Computed values

| compound | space group | case | theory | remark | isotropic ²⁷Al hyperfine coupling a [MHz] | axial ²⁷Al hyperfine coupling b (A∥ = a + 2b) [MHz] |
|---|---|---|---|---|---|---|
| wurtzite aluminum nitride | No. 186 | C_N–C_N center, charge +1, spin 1/2, about Cs symmetry, nucleus: Al with 4 N at 1.88 to 1.90 Å, 4.92 Å from the atom with the most spin, mean of 2 alike | DD-PBE0 on HSE06 geometries | this charge is never the stable one; the isotropic part lacks core polarization | 4.70 | 0.68 |
| alpha-Al2O3 | R-3c | Ca on Al's site next to Ge on Al's site, charge +2, spin 1, about C1 symmetry, nucleus: Al with 6 O at 1.80 to 2.19 Å, 2.19 Å from the atom with the most spin | DD-PBE0 on HSE06 geometries | the isotropic part lacks core polarization | -12.8 | 0.30 |